Simulation summary

crystal, symmetry, method, remark, reciprocal of the direction-averaged inverse hole effective mass [mₑ]
Cd2HfSnO6, Cm, revPBE, doubtful, 2.718
TiSn2S6, C2/m, AM05, doubtful: the gap is so narrow that the bands may be inverted, 0.583